{"compound": "NbNi₂Al₅ intermetallic", "space_group": "I4/mmm", "system": "(100) surface, t_film = 9.8 Å", "method": "MACE-MPA-0 (machine-learned potential)", "surface energy γ [J/m²]": 1.73}
{"compound": "KBiS₂ (potassium bismuth sulfide)", "space_group": "P-3m1", "system": "(10-10) surface, t_film = 14.0 Å", "method": "DFT-PBEsol", "electron affinity (EA) [eV]": 3.55}
{"compound": "HfAgGe2", "space_group": "P4/nmm", "system": "(101) surface, 3.6 Å film", "method": "DFT (r2SCAN)", "average DOS within approximately ±0.2 eV of the Fermi level [states/eV per atom]": 0.598}
{"compound": "KLiNb2O6", "space_group": "R3", "method": "DFT-PBEsol", "V/N [A^3/atom]": 15.0}
{"compound": "Na₂PdH₄ (sodium palladium hydride)", "space_group": "I4/mmm", "system": "Pd-site Ag, 1 of 4 replaced", "method": "WC", "remark": "doubtful: it includes the strain energy of another functional's geometry", "substitution energy E_sub [eV]": 2.28}
{"compound": "Cu₂SnS₃ (copper tin sulfide)", "space_group": "Fdd2", "system": "(010) surface, t_film = 11.4 Å", "method": "r²SCAN+SOC", "electron affinity (EA) [eV]": 4.71}
{"compound": "h-BN", "method": "r²SCAN+rVV10", "lattice parameter along the a axis [Å]": 2.502, "length of lattice vector c [Å]": 6.460, "density [g/cm³]": 2.353, "nearest-neighbor distance averaged over all atoms [Å]": 1.445, "average distance from N to its 3 nearest neighbors [Å]": 1.445, "observed": "a = 2.52, c = 6.7 Å (hexagonal B12), density 2.27 g/cm³ (hexagonal, ceramic, sintered)"}
{"compound": "MgGeP₂O₈", "space_group": "C2/m", "system": "neutral H interstitial, cell size N_atoms = 48", "method": "DFT (r2SCAN)", "maximum host-atom displacement Δr_max [Å]": 0.183}
{"compound": "LaTi3O7", "space_group": "P21/m", "system": "Cl substituting for O (site 5 of 7), 1 in 28", "method": "hybrid DFT (HSE06)", "remark": "doubtful: a missing or small moment may come from starting with too little spin, or none", "average DOS within approximately ±0.4 eV of the Fermi level [states/eV per atom]": 0.084}
{"compound": "CaAuF4", "space_group": "I4/mcm", "system": "neutral Au vacancy, 24-atom cell", "method": "r²SCAN+D3(BJ)-ATM+SOC", "remark": "doubtful: the average over energy may be far from the value at the Fermi level itself, and can even change the other way", "average DOS within approximately ±0.4 eV of the Fermi level [states/eV per atom]": 0.317}
{"compound": "Sr₆Te₅Se", "space_group": "C2/m", "method": "hybrid DFT (HSE06)", "average distance from Te to its 6 nearest neighbors [Å]": 3.334}
{"compound": "Mg₃Nb₆O₁₁ (magnesium niobium oxide)", "space_group": "P-3m1", "system": "Nb-site Zr, 1 of 12 replaced", "method": "hybrid DFT (HSE06)", "computed maximum bandgap in the neighbourhood of the Fermi energy [eV]": 0.574, "computed highest occupied to lowest unoccupied eigenvalue gap [eV]": 0.000}
{"compound": "CaInN (calcium indium nitride)", "system": "(100)-oriented film, approximately 11 Å thick, indexed in the unit cell of the ordered structure", "method": "hybrid DFT (HSE06)", "average DOS within approximately ±0.2 eV of the Fermi level [states/eV per atom]": 0.111}
{"compound": "BaAgI₃ (barium silver iodide)", "space_group": "C2/m", "method": "hybrid DFT (HSE06)", "computed maximum bandgap in the neighbourhood of the Fermi energy [eV]": 3.758, "computed highest occupied to lowest unoccupied eigenvalue gap [eV]": 3.758}
{"compound": "Y₂Pt₂Sn intermetallic", "space_group": "P4/mbm", "method": "r²SCAN+SOC", "average DOS within approximately ±0.2 eV of the Fermi level [states/eV per atom]": 0.457}
{"compound": "Ca₂BiSbO₆", "space_group": "R-3", "system": "Sb-site As, 1 of 4 replaced", "method": "optB88-vdW", "remark": "doubtful: it includes the strain energy of another functional's geometry", "substitution energy E_sub [eV]": 1.26}
{"compound": "Cd3S2Te", "space_group": "C2/c", "method": "BLYP", "remark": "doubtful: it includes the strain energy of another functional's geometry", "enthalpy of formation [eV atom⁻¹]": -0.40}
{"compound": "TiPdGe (titanium palladium germanide)", "space_group": "P-6m2", "method": "DFT (LDA)", "average DOS within approximately ±0.4 eV of the Fermi level [states/eV per atom]": 0.659}
{"compound": "chalcopyrite CuAlSe₂", "method": "hybrid DFT (HSE06)", "computed maximum bandgap in the neighbourhood of the Fermi energy [eV]": 2.322, "computed highest occupied to lowest unoccupied eigenvalue gap [eV]": 2.322, "observed": "band gap 2.6 eV"}
{"compound": "InCl₃ (indium chloride)", "system": "2D form", "method": "PET-OMat-S (machine-learned potential)", "mean 2D Young's modulus [N/m]": 17.71}
{"compound": "Y2ScZn", "space_group": "P4mm", "system": "neutral Sc vacancy, 32-atom cell, from the pure elements", "method": "PET-MAD-S 1.6 (machine-learned potential)", "E_f [eV]": 1.92}
{"compound": "Cd₄Hg₃Se₂Te₅", "space_group": "P1", "system": "neutral Te vacancy (site 5 of 5), cell size N_atoms = 28", "method": "TASK", "computed maximum bandgap in the neighbourhood of the Fermi energy [eV]": 1.290, "computed highest occupied to lowest unoccupied eigenvalue gap [eV]": 1.290}
{"compound": "ScZrGe₄ (scandium zirconium germanide)", "space_group": "Amm2", "system": "(010) surface, t_film = 5.7 Å", "method": "DFT (r2SCAN)", "E_vac − EF [eV]": 4.30}
{"compound": "Rb₂TcF₆ (rubidium technetium fluoride)", "space_group": "P-3m1", "system": "neutral Li interstitial, cell size N_atoms = 27", "method": "DFT-PBEsol", "remark": "doubtful: the average over energy may be far from the value at the Fermi level itself, and can even change the other way", "average DOS within approximately ±0.4 eV of the Fermi level [states/eV per atom]": 0.895}
{"compound": "FeCo₄Pd₃Pt₃Cu", "space_group": "Pm", "method": "hybrid DFT (HSE06)", "remark": "doubtful: the cell isn't fully relaxed", "computed energy gap [eV]": 0.00}
{"compound": "WTi₂VC₄ (tungsten titanium vanadium carbide)", "system": "(11-20)-oriented film, t ≈ 8 Å, outermost Ti atoms replaced with Ta", "method": "DFT (r2SCAN)", "E_vac − EF [eV]": 4.25}
{"compound": "Mg₂LaPt₂ intermetallic", "space_group": "I4/mmm", "system": "Pt-site Co, 1 of 10 replaced", "method": "r²SCAN+rVV10", "average DOS within approximately ±0.4 eV of the Fermi level [states/eV per atom]": 0.491}
{"compound": "Cr3Mn3O8", "space_group": "C2/m", "system": "neutral Mn vacancy (4-fold site), 28-atom cell, from the pure elements", "method": "hybrid DFT (HSE06)", "remark": "not the ground state", "E_f [eV]": 4.46}
{"compound": "ScSe2", "space_group": "P-1", "system": "sheet, 1 layer", "method": "PET-OMAD-S+D3(BJ) (machine-learned potential)", "cleaving energy [J/m²]": 0.78}
{"compound": "FrRbMnF₆ (francium rubidium manganese fluoride)", "space_group": "F-43m", "system": "(110) surface, t_film = 6.3 Å", "method": "HISS", "computed energy gap [eV]": 6.83}
{"compound": "MnFe₂Pt intermetallic", "space_group": "I4/mmm", "system": "(100) surface, t_film = 5.4 Å", "method": "DFT (r2SCAN)", "remark": "not the ground state", "total magnetic moment per atom [Bohr magnetons per atom]": 2.67}
{"compound": "FrAg₃S₂ (francium silver sulfide)", "space_group": "P-3m1", "system": "neutral S vacancy, 36-atom cell, μi = μi(pure element)", "method": "hybrid DFT (HSE06)", "remark": "doubtful: it includes the strain energy of another functional's geometry", "E_f [eV]": 2.19}